Calculated properties

With r2SCAN+rVV10, we obtain for Pb substitutional at the Sn site of freestanding single-layer 1T-SnSe2 (remark: the carrier is lower when delocalised; such values missed their lab check) a transition level above valence band (+2/+1) of -0.28 eV, a transition level below conduction band (+2/+1) of 1.39 eV, a transition level relative to the vacuum level (+2/+1) of -6.62 eV, a transition level above valence band (+1/0) of -0.49 eV, a transition level below conduction band (+1/0) of 1.60 eV and a transition level relative to the vacuum level (+1/0) of -6.83 eV.